Simulation summary

PBEsol ΔSCF on r2SCAN+rVV10 geometries gives a surface Hf atom (bonded to 5 O, and to I of the adsorbate; 0.8 Å below the adsorbate-free surface's top heavy atom) beside reacted TiI4 (split into I3Ti (on Hf and O) and I (on Hf)) on bare (-111) surface of monoclinic HfO2 (coverage 0.76 per nm²) (remark: its lab check passed, but had no case like this; other products may be lower; less sure for a transition metal in a compound) a Hf 4f7/2 core-level shift with respect to the substrate line of -0.15 eV.